{"compound": "ZnV2O2F8", "space_group": "P-1", "system": "holes", "method": "HSE06 + spin-orbit coupling", "remark": "The holes are so heavy that they may hop rather than move in bands, which the calculation assumes", "highest power factor over relaxation time (300 K) [×10¹⁰ W/(m K² s)]": 9.7, "highest power factor over relaxation time (600 K) [×10¹⁰ W/(m K² s)]": 9.3, "highest power factor over relaxation time (900 K) [×10¹⁰ W/(m K² s)]": 8.6}
{"compound": "KY(BH₄)₄", "space_group": "Cmcm", "system": "valence-band holes", "method": "HSE06 + spin-orbit coupling", "highest power factor over relaxation time (600 K) [×10¹⁰ W/(m K² s)]": 13, "highest power factor over relaxation time (900 K) [×10¹⁰ W/(m K² s)]": 13}
{"compound": "BaP8", "space_group": "P-1", "system": "electrons", "method": "r²SCAN + spin-orbit coupling", "remark": "The undoped crystal's own electrons and holes change the coefficient by 10 μV/K or more up to 10¹⁸ per cm³ at 900 K, and the second set's often at heavier doping and lower temperature too. Those values hang on the gap, and on giving electrons and holes the same relaxation time. r2SCAN usually makes a gap too narrow. HSE06 gives these bands a gap of 1.44 eV", "highest power factor over relaxation time (900 K) [×10¹⁰ W/(m K² s)]": 35}
{"compound": "orthorhombic CaTa₂O₆", "system": "valence-band holes", "method": "r²SCAN + spin-orbit coupling", "remark": "The holes are so heavy that they may hop rather than move in bands, which the calculation assumes", "highest power factor over relaxation time (300 K) [×10¹⁰ W/(m K² s)]": 11}
{"compound": "Co₂PdNb₄Se₁₂", "space_group": "C2/m", "system": "valence-band holes", "method": "r²SCAN + spin-orbit coupling", "remark": "The undoped crystal's own electrons and holes change the coefficient by 10 μV/K or more up to 10²⁰ per cm³ at 300 K, up to 10²¹ at 600 K and up to 10²¹ at 900 K, and the second set's often at heavier doping and lower temperature too. Those values, of which some even have their sign reversed, hang on the overlap, and on giving electrons and holes the same relaxation time. r2SCAN can close a real gap", "highest power factor over relaxation time (600 K) [×10¹⁰ W/(m K² s)]": 2.1, "highest power factor over relaxation time (900 K) [×10¹⁰ W/(m K² s)]": 2.2}
{"compound": "Ba4P2O", "space_group": "Cmce", "system": "electrons", "method": "r²SCAN + spin-orbit coupling", "highest power factor over relaxation time (900 K) [×10¹⁰ W/(m K² s)]": 19}
{"compound": "SrIn2Se2S2", "space_group": "Cccm", "system": "electrons", "method": "HSE06 + spin-orbit coupling", "highest power factor over relaxation time (with a coefficient of at least 100 microvolt per K, 300 K) [×10¹⁰ W/(m K² s)]": 6.6}
{"compound": "Ba₃Sr₂Si₂N₆", "space_group": "C2/c", "system": "valence-band holes", "method": "r²SCAN + spin-orbit coupling", "highest power factor over relaxation time (300 K) [×10¹⁰ W/(m K² s)]": 8.7, "highest power factor over relaxation time (600 K) [×10¹⁰ W/(m K² s)]": 16, "highest power factor over relaxation time (900 K) [×10¹⁰ W/(m K² s)]": 18}